Simulation summary

When the Mn_Cu-O_i pair in cubic Cu (space group Fm$\bar{3}$m, no. 225) (3.05 Å pair in a 108-site cell, 3 host atoms common to both first shells, O–Cu coordination number 6) is calculated with DFT-r2SCAN, the change in the relaxation volume on pairing is 0.0 Å³, the largest displacement of a host atom is 0.22 Å, the Bader charge of Mn is 0.73 e, the shortest Mn-Cu distance is 2.55 Å, the displacement of Mn off the lattice site is 0.03 Å and the Bader charge of O is -1.14 e.